First-principles data

Compound & Space group & System & Theory & Remark & Result & expt. \\
\hline
SnTe (tin monotelluride) & Pnma, no. 62 & - & PBEsol & - & optical absorption threshold at 10 per micron 0.812 eV; reflectance R at λ = 589 nm 63.52 %; n at 589 nm 4.045; optical extinction coefficient at a wavelength of 589 nm 4.348; n at 193 nm 0.899; optical extinction coefficient at a wavelength of 193 nm 2.078 & SnTe (Fm-3m): refractive index 6.5 \\
Cr3Si-type trimolybdenum silicide & - & ε_[001] = -1.5%, uniaxial & r2SCAN & doubtful & density of states N(E) averaged over approximately E$_{F}$ ± 0.2 eV 0.468 states/eV per atom & - \\
BaSrBi$_{4}$O$_{8}$ & Cm, no. 8 & - & r2SCAN+D3(BJ) & - & E$_{form}$ -1.90 eV atom⁻¹ & - \\
C$_{3}$H$_{3}$N$_{7}$S$_{3}$ & P-1, no. 2 & - & HSE12s & - & calculated minimum vertical band gap 1.688 eV & - \\
Mo5Ni2 & C2/m & - & HISS & - & density of states N(E) averaged over approximately E$_{F}$ ± 0.2 eV 0.497 states/eV per atom & - \\
PbFI & - & sheet, +2% uniaxial strain in its plane, at right angles to a shortest lattice vector & SevenNet-0 (machine-learned potential) & without LO-TO splitting & highest optical phonon frequency at Γ 238 cm^-1 & - \\
Cu$_{5}$Si (pentacopper silicide) & C2/m, no. 12 & - & vdW-DF2 & - & mean atomic volume 13.3 Å³ per atom & - \\
NiPdGe$_{2}$ & P2$_{1}$/m, no. 11 & - & HISS+SOC & - & calculated bandgap 0.00 eV & - \\
Al2PAs & Pmn21 & +2.4% uniaxial strain along [010] & MACE-MPA-0 (machine-learned potential) & - & strain-induced change in total energy 4.186 meV/atom; uniaxial stress σ (positive in tension) 2.584 GPa & - \\
W2VSe4Te2 & P3m1 & - & vdW-DF-cx & - & density of states N(E) averaged over approximately E$_{F}$ ± 0.2 eV 0.253 states/eV per atom; spin polarisation near the Fermi level -17.39 %; largest atomic spin magnetic moment 0.821 μ_B & - \\
Os$_{4}$Ni$_{5}$ & I4/mmm, no. 139 & - & r2SCAN & - & E$_{form}$ 0.19 eV atom⁻¹ & - \\
MgLuPd$_{4}$In$_{2}$ & R-3m, no. 166 & ε_[0001] = -0.75%, uniaxial & LDA (VWN) & - & density of states N(E) averaged over approximately E$_{F}$ ± 0.2 eV 0.375 states/eV per atom & - \\